2H-BaNiO3 (P63/mmc), Cu substituting for Ni, 1 in 6 by M06-SX => theoretical gap between filled and empty levels 1.522 eV, net spin moment of the cell 1 μB, largest spin moment on one atom 0.424 μB
CuLi5O4 (C2/m, monoclinic), silver dopant on a copper site (Ag_Cu), substituted fraction x = 1/7 by DFT-HSE06 => substitution energy 1.36 eV
ordered InTe0.5S0.5 (Pmn21, orthorhombic) by rMS-RPBEl (remark: doubtful: it includes the strain energy of another functional's geometry) => formation energy -0.30 eV per atom
Au3Pt (Pmmm, orthorhombic), (110)-oriented surface, d_slab = 4.6 Å by r2SCAN+SOC => density of states within about 0.2 eV of the Fermi level 0.590 states/eV per atom
RuSc6Ge2 (P-62m, hexagonal), (10-10)-oriented surface, d_slab = 18.7 Å by DFT-r2SCAN => mean distance to the nearest neighbour 2.771 Å, distance between the film's outermost nuclei 17.25 Å, shortest distance between two atoms 2.670 Å
SnCu3 (P63/mmc, hexagonal), cadmium dopant on a copper site (Cd_Cu), substituted fraction x = 1/18 by r2SCAN+SOC => density of states within about 0.4 eV of the Fermi level 0.241 states/eV per atom
Zn2CdSTe2 (C222, orthorhombic), neutral zinc vacancy (V_Zn), supercell size: 24 atoms by DFT-r2SCAN => mean outward shift of the defect site's first shell of neighbours 0.016 Å, largest shift of a host atom 0.159 Å
NiB (Cmcm, orthorhombic), tin dopant on a nickel site (Sn_Ni), substituted fraction x = 1/12 by r2SCAN+rVV10 => substitution energy 5.36 eV